First-principles data

PbInIr3S2 (R-3m, #166); DFT (PBE); volume 19.1 Å³/atom
Ni3Sn-type LaAl3 (P63/mmc); DFT (PBEsol); product of λ and the phonons' mean square energy 177 meV²; logarithmic mean energy of the phonons that couple 21.0 meV
Al2LiSbSe2 (I-4m2, #119); r2SCAN+rVV10; calculated band gap 1.26 eV
PdCo2CaO6 (C2/m, #12); r2SCAN meta-GGA; formation energy -1.53 eV/atom
Ta2La2SrN6 (I4/mmm, #139); r2SCAN meta-GGA; density 7.95 g/cm³; energy above competing phases -9 meV/atom; cohesive energy 6.46 eV/atom
MoW3Se4S4 (P-6m2, #187); r2SCAN+D4; formation energy -0.79 eV/atom
SnRh2Li (Fm-3m, #225); DFT (PBEsol); phonon-limited resistivity at 300 K 3.9 μΩ cm
BiTl2NaF6 (Fm-3m, #225); HSE06 hybrid DFT; calculated band gap 4.93 eV
β-ZrNI; rev-vdW-DF2; net magnetic moment 0.00 μB/atom
NbTi4C4N (Imm2, #44); r2SCAN meta-GGA; volume 10.2 Å³/atom
K2TlAgF4 (P4/mmm); r2SCAN meta-GGA; volume 18.4 Å³/atom
CdPtSr (P-62m, #189); r2SCAN meta-GGA; phonon-limited resistivity at 300 K along the best direction in r2SCAN 14.07 μΩ cm; ratio of the highest to the lowest resistivity by direction in r2SCAN 1.08; phonon-limited resistivity at 77 K by Ziman's formula in r2SCAN 3.03 μΩ cm; rise of the phonon-limited resistivity with temperature at 300 K in r2SCAN 0.34 % per K; Drude lifetime of the electrons at 300 K 21.4 fs; plasma energy in r2SCAN 3.98 eV